First-principles data

Calculations on the Si-O bond-breaking step in wet etching of Ga silicate by aqueous HF plus H₃O⁺ (cluster model Si(OH)₃-OGa(OH)₂(H₂O)) (3 extra explicit H2O, [preassociated etchant] = 1 M, associative alternative to the lowest-energy path found) with PBE0-D3(BJ)/SMD//B3LYP-D4 (remark: this method missed its lab check; the metal has fewer neighbors than in many solids, so may react far more easily than its film; the metal may hold too few waters; forms with a further bridge, which can be much lower, were left out) yield a Δ‡G at 25 °C (greatest increase from the reactants or any preceding local minimum) of 64.9 kJ mol⁻¹.
With ωB97M-V/SMD//B3LYP-D4, we obtain for the hydrolytic Si-O bond cleavage in Si(SiH₃)₃-OH, representing silicon, by water in water (associative reaction in pure water with 3 more waters included explicitly, alternative to the lowest route found) (remark: this method missed its lab check) a Δ‡G at 25 °C (greatest increase from the reactants or any preceding local minimum) of 103.1 kJ mol⁻¹.
Calculations on the aqueous oxidation of the Si-H bond of Si(OH)-H on an edge of a ten-atom cage cut from silicon and capped with H, as on a (100) face (a cluster model of silicon) by H2O2 with F⁻ (3 further explicit waters, etchant at 1 mol/L, its parts already together, an alternative to the lowest path found, multistep oxidation) with LC-ωPBE-D3(BJ)/SMD//B3LYP-D4 (remark: this method missed its lab check) yield a Δ‡G at 25 °C (greatest increase from the reactants or any preceding local minimum) of 125.6 kJ mol⁻¹.
With ωB97M-V/SMD//B3LYP-D4, we obtain for the aqueous cleavage of the Ge-O bond of Ge(GeH3)(OH)2-OGeH3 (a cluster model of germanium's native oxide) by water (associative reaction in pure water with 3 more waters included explicitly) (remark: this method missed its lab check) a Δ‡G at 25 °C (greatest increase from the reactants or any preceding local minimum) of 90.8 kJ mol⁻¹ and a log10(k_Eyring/s⁻¹) per bond at 25 °C in pure water of -3.1.
With r2SCAN-D4/SMD//B3LYP-D4, we obtain for the aqueous GeH(SiH₃)₂-OH + HCl reaction (Ge–O cleavage, SiGe cluster model) (explicit solvation by 3 extra waters, 1 molar etchant in preassociated form, associative channel) (remark: this method missed its lab check) a Δ‡G at 25 °C (greatest increase from the reactants or any preceding local minimum) of 17.6 kJ mol⁻¹ and a log10 of the reaction rate per bond in 1/s from the Eyring equation at 25 °C with the preassociated etchant complex at 1 M of 9.7.
With r2SCAN-D4/SMD//B3LYP-D4, we obtain for aqueous-phase Si-H bond rupture in the silicon model Si(SiH₃)₂F-H by H₃O⁺-driven acid hydrolysis (3 extra explicit H2O, [etchant] = 1 M, associative pathway) (remark: this method missed its lab check; probably too high, as the hydronium must stay beside the bond) a Δ‡G at 25 °C (greatest increase from the reactants or any preceding local minimum) of 87.7 kJ mol⁻¹ and a common logarithm of the transition-state theory (TST) rate per bond per second in 1 molar etchant at 25 °C of -2.6.
Calculations on the aqueous oxidation of the Si-Ge bond of SiH2(OH)-GeH3 (a cluster model of SiGe) by H2SO5 (3 further explicit waters, etchant at 1 mol/L, its parts already together, multistep oxidation) with ωB97M-V/SMD//B3LYP-D4 (remark: this method missed its lab check; a lower path may exist; ωB97M-V's barriers for Ge and SiGe are far above those from measured etch rates) yield a Δ‡G at 25 °C (greatest increase from the reactants or any preceding local minimum) of 91.2 kJ mol⁻¹ and a log10 of the reaction rate per bond in 1/s from the Eyring equation at 25 °C with the preassociated etchant complex at 1 M of -3.2.
Calculations on the aqueous cleavage of the Si-N bond of Si(NH2)(OH)2-NH2 (a cluster model of silicon nitride) by HF with HCl (3 further explicit waters, etchant at 1 mol/L, its parts already together, an alternative to the lowest path found, associative path) with PBE0-D3(BJ)/SMD//B3LYP-D4 (remark: this method missed its lab check; ωB97M-V's Si-N barriers are far below those from measured etch rates) yield a Δ‡G at 25 °C (greatest increase from the reactants or any preceding local minimum) of 51.8 kJ mol⁻¹.